Simulation summary

An H atom (neighbours Ga at 1.69 Å (which has 4 O), In at 2.10 Å (5 O), In at 2.13 Å (4 O); nearest O at 2.34 and 2.45 Å) at interstitial H (charge -1; as H on metal; nearest metals Ga at 1.7 Å, In at 2.1 Å, In at 2.1 Å, In at 2.9 Å and Ga at 3.2 Å) in amorphous In-Ga-Zn oxide (In:Ga:Zn = 3:2:1) was studied in HSE06 on r2SCAN geometries (remark: such values missed their lab check, which had only other elements; a learned potential made the glass; usually not the lowest form at this charge), where its quadrupolar coupling C_Q(²H) equals 0.039 MHz and its asymmetry parameter of the nuclear quadrupole interaction equals 0.66.
Within DFT-r2SCAN, C on Si's site with added F near the interface of nitrided SiO2 on the polar faces of 4H-SiC (interface 1 of nitrided SiO2 on Si-face 4H-SiC (0001), 0.7 Å into the 4H-SiC) (remark: one site in one model; the same calculation in HSE06 missed its lab check) is found to have a +1/-1 CTL referenced to the 4H-SiC VBM of 1.13 eV.
Within PBEsol ΔSCF on r2SCAN+rVV10 geometries, a C atom (in C2H5Zn; bonded to 2 H, C and Zn) of reacted ZnEt2 (split into C2H5Zn (on F) and C2H5 (on Al)) on partially F-terminated AlN(0001) (three F to every four top Al atoms) (adsorbed at an areal density of 1.00/nm²) (remark: not checked against measurements; the slab has an unscreened polarization field; other products may be lower) is found to have a core-level C 1s binding-energy shift relative to C bonded to 2 H, C and Zn in gaseous ZnEt2 of -0.45 eV.
A free-standing 1.7 nm thick (010) film of HfSi2 (Cmcm) (11 atomic layers, both faces Si-terminated and cut 2.10 Å above the next Hf layer, 300 K, current along [001]) was studied in PBEsol + non-self-consistent spin-orbit coupling on rescaled r2SCAN geometries (remark: not checked against measurements), where its ballistic electrical conductance per unit transverse length equals 11.1 G₀/nm, its ballistic conductance per unit cross-sectional area equals 0.509 ×10¹⁵ S/m², its ballistic conductance per unit area relative to bulk equals 1.22 and its CRTA conductivity divided by the bulk value at identical τ equals 1.07.
Within r2SCAN+rVV10, Cl-substituted 2H-MoS2 (P63/mmc, 2.08% of S replaced, N_Cl = 7.7×10²⁰ cm⁻³) (bulk layered crystal, periodic array of neutral dopants, at the undoped r2SCAN+rVV10 lattice, a competing form, site symmetry 3m) (remark: not checked against measurements) is found to have an energy relative to the preferred form with site symmetry m of 0.05 eV, an average Cl nearest-neighbor distance of 2.519 Å, a Cl off-centering distance of 0.12 Å and a mag. moment/dopant of 0.81 Bohr magnetons.
a free-standing (001) film of 6 cation layers cut from monoclinic (P21/c) Hf0.5Zr0.5O2 (Hf and Zr in alternate planes, 2×1 cell, bare, doped with 1 La for Hf and 1 F for O per 53 Å² cell, dopants in the middle layers) was studied in r2SCAN+rVV10 (remark: not checked against measurements), where its mean effective coordination number (ECoN) of La equals 7.2, its avg. bond length (La) equals 2.403 Å, its average q_Bader(La) equals 2.17 e, its average number of cations coordinated to F equals 3, its avg. bond length (F) equals 2.280 Å and its average q_Bader(F) equals -0.81 e.
AlH(CH3)Cl adsorbed on Al/Cu-terminated η2-CuAl(001) (axes b < c < a) was studied in detailed balance with unit sticking on r2SCAN+rVV10//rev-vdW-DF2 (remark: the same calculation in rev-vdW-DF2 missed its lab check on binding energies), where its log10 k_des(200 °C) in s⁻¹ equals -5.7, its log10 k_des(300 °C) in s⁻¹ equals -1.7 and its log10 k_des(400 °C) in s⁻¹ equals 1.1.
Within r2SCAN ΔSCF on r2SCAN+rVV10 geometries, a Cl atom (in Cl2MoO; bonded to Mo, and to Ti of the surface; Cl-Mo 2.41 Å, Cl-surface Ti 2.46 Å) of reacted MoOCl4 (split into Cl2Mo (on Si and Ti), O (on Si and Ti) and 2 × Cl (on Ti)) on clean C54 TiSi2(001) surface (adsorbed at an areal density of 0.64/nm²) (remark: its lab check passed, but had no case like this; the thin slab distorts; the surface is metastable, as it has a lower form; other products may be lower) is found to have a Cl 2p3/2 core-level binding energy relative to E_F (calibrated against one experimental peak) of 198.98 eV.
Within r2SCAN on r2SCAN+rVV10 geometries, a free-standing rutile (P42/mnm) TiO2(110) slab with 6 cation layers (2×1 lateral cell (38 Å²), no adsorbates, 2 substitutional Lu at Ti sites and 1 V_O, dopants in the subsurface cation layer) (remark: the same calculation in r2SCAN+rVV10 missed its lab check) is found to have an energy change on moving Lu from the film's middle to the site, negative if favorable of -0.475 eV per Lu.
Within DFT-PBEsol, Cl at the Σ5 (210)/[001] symmetric tilt GB in body-centred cubic W (0.90 nm² per solute atom) (remark: only its sign in r2SCAN was checked against measurements; the fracture surfaces are metastable) is found to have a Rice-Wang change in work of separation per solute atom, solute left in its as-cleaved position (negative if embrittling) of -3.93 eV.
decomposition of adsorbed Hf(CH2)(CH3) to adsorbed Hf(CH3) and adsorbed CH2 on Hf/N-terminated HfN(100) was studied in harmonic transition-state theory on r2SCAN+rVV10//rev-vdW-DF2 (remark: the same calculation in rev-vdW-DF2 missed its lab check on barriers), where its log10 of the forward rate constant in s⁻¹ at 200 °C equals -5.7, its log10 of the forward rate constant in s⁻¹ at 300 °C equals -2.6, its log10 of the forward rate constant in s⁻¹ at 400 °C equals -0.4 and its base-10 logarithm of the per-site reverse rate constant in s⁻¹ at 300 °C and unit coverages equals 10.8.
The Ni_B defect in boron nitride (F-43m) (charge -1, spin 1, about Cs symmetry, nucleus: N with 3 B at 1.50 to 1.51 Å and 1 Ni at 1.82 Å, 1.82 Å from the atom with the most spin, mean of 2 alike) was studied in DFT-HSE06, where its smallest-magnitude principal value of the ¹⁴N hyperfine tensor equals 2.28 MHz, its intermediate-magnitude principal value of the ¹⁴N hyperfine tensor equals 2.96 MHz, its ¹⁴N hyperfine A-tensor eigenvalue with the largest absolute value equals 12.1 MHz and its core-polarization contribution to the ¹⁴N isotropic hyperfine coupling constant equals -2.83 MHz.
Within rev-vdW-DF2 on r2SCAN+rVV10 geometries, the reaction Te-O + H2O → Te-OH + H-O of one molecule with one Te-O bond in TeO2 (amorphous) (single typical site: bond length 2.13 Å, Te under attack with 4 O neighbors, departing O with 2 Te neighbors and a bond angle of 132°) (remark: the same calculation in r2SCAN+rVV10 missed its lab check on reaction energies; a learned potential made the glass; other bonds change too) is found to have an energy of reaction from the separated gas molecule and glass, negative when energetically favored of 0.05 eV.
Within DFT-r2SCAN, an O atom (bonded to 3 In and 1 Ga; 3.88 Å from the defect) at interstitial H (charge +1; as a hydroxyl; nearest metals In at 2.5 Å, In at 2.5 Å, Ga at 2.5 Å, Ga at 2.5 Å and In at 2.9 Å) in In-Ga-Zn oxide (amorphous, 2:1:1 metal atomic ratio) (remark: not checked against measurements; a learned potential made the glass; without the cell's charged background, about 0.2 eV higher per unit of positive charge; with the core hole its sign may differ) is found to have an initial-state O 1s core-level binding energy shift relative to the O average in the defect-free film of 0.32 eV and an initial-state chemical shift of the O 1s XPS binding energy from the same atom's defect-free value of 0.19 eV.
Within ωB97M-V//ωB97X-D3(BJ), the gas-phase ion-pair formation e⁻ + La(NMe2)3 → La(NMe2)2⁺ + NMe2⁻ + e⁻ (remark: not checked against measurements) is found to have a minimum energy thermochemically required for the reaction at 0 K of 7.53 eV.
Within DFT-r2SCAN, a Ga atom (bonded to 5 O; 3.50 Å from the defect) at interstitial H (charge +1; as a hydroxyl; nearest metals In at 2.3 Å, In at 2.6 Å, In at 2.7 Å, In at 2.7 Å and Ga at 3.0 Å) in amorphous In-Ga oxide (In:Ga = 2:1) (remark: such values missed their lab check; a learned potential made the glass) is found to have a NQCC C_Q for Ga-71 of 9.1 MHz and an asymmetry parameter of the nuclear quadrupole interaction of 0.10.
YCoGe2 (Cmcm) (J ⟂ [100] within the (001) surface plane, single crystal, Fuchs-Sondheimer-type diffuse surfaces with p = 0) was studied in r2SCAN + a Boltzmann size-effect model (remark: not checked against measurements; its bulk resistivity comes from a calculation that missed its lab check), where its 295 K resistivity of a square nanowire, 5 nm × 5 nm cross-section equals 164 μΩ-cm, its 295 K resistivity of a square nanowire, 10 nm × 10 nm cross-section equals 108 μΩ-cm and its 295 K resistivity of a square nanowire, 20 nm × 20 nm cross-section equals 80.7 μΩ-cm.
Within DFT-r2SCAN, O diffusing interstitially in moly disilicide (I4/mmm) (remark: not checked against measurements) is found to have a migration energy for three-dimensional diffusion excluding zero-point energy of 0.93 eV and a migration energy for three-dimensional diffusion including zero-point energy of 0.90 eV.
Within DD-r2SCAN, Si on C's site next to interstitial O in 4H-SiC (P63mc) (on the quasi-cubic site of C, net spin 1 μB at charge +3 and 0 μB at charge +2) (remark: one charge is never the lowest (negative U); such values missed their lab check) is found to have a lattice relaxation energy in charge state +3, starting from the relaxed structure of charge state +2 of 0.50 eV, a S (q = +3, from the q = +2 geometry) of 10, an effective phonon energy ħΩ in charge state +3, along the +3/+2 configuration coordinate of 42 meV, a lattice relaxation energy in charge state +2, starting from the relaxed structure of charge state +3 of 0.56 eV, a S (q = +2, from the q = +3 geometry) of 11 and an effective phonon energy ħΩ in charge state +2, along the +3/+2 configuration coordinate of 44 meV.
scandium trialuminide (Pm-3m) (L12 structure, shear along [11-2] on (111) at a constant negative pressure of −2 GPa, other stresses relaxed, stress and strain taken relative to the hydrostatic state) was studied in DFT-r2SCAN, where its relative volume change at 17.5% shear strain equals 2.1 %, its relative volume change at 21% shear strain equals 2.7 %, its relative volume change at 22.8% shear strain equals 3.0 % and its relative volume change at 24.5% shear strain equals 3.3 %.
zinc- and tungsten-codoped Hf0.5Zr0.5O2, space group Pbcn (No. 60), cation-site fractions 6.25% Zn and 6.25% W (σ = 0, single SQS configuration, Hf14Zr14Zn2W2O64) was studied in r2SCAN+rVV10, where its average Bader charge per Zn atom equals 1.42 e, its average Bader charge per Hf atom equals 2.73 e, its average Bader charge per Zr atom equals 2.70 e, its average Bader charge per W atom equals 3.17 e and its average Bader charge per O atom equals -1.33 e.
Within DFT-HSE06, the Nb_Al defect in α-aluminum(III) oxide (charge 0, spin 1, about C3 symmetry, nucleus: Al with 6 O at 1.84 to 2.00 Å, 3.49 Å from the atom with the most spin, mean of 3 alike) (remark: the isotropic part lacks core polarization) is found to have an aluminum-27 A-tensor principal value closest to zero of 6.95 MHz, an intermediate-magnitude principal value of the ²⁷Al hyperfine tensor of 7.03 MHz and a largest-magnitude principal value of the ²⁷Al hyperfine tensor of 9.25 MHz.
The P_Si–Si_Hf complex in zircon-type hafnium(IV) silicate (charge 0, spin 1/2, about C1 symmetry, nucleus: O with 1 Si at 1.59 Å and 1 Hf at 2.07 Å, 2.33 Å from the atom with the most spin) was studied in PBEsol on HSE06 geometries, where its isotropic part of the ¹⁷O hyperfine tensor equals -18.5 MHz, its anisotropic ¹⁷O hyperfine coupling constant b (A∥ = a + 2b) equals -4.56 MHz, its quadrupolar coupling constant χ of oxygen-17 equals -2.52 MHz and its local spin population from Voronoi analysis equals 0.034 electrons.
Within RPBE on r2SCAN geometries, Zn migration by the vacancy mechanism in Ti2CN (I41/amd) (an ordered alloy, on Ti's site, paired with a vacancy of Ti) (remark: the same calculation in r2SCAN missed its lab check) is found to have a diffusion activation energy at constant vacancy concentration of 3.65 eV.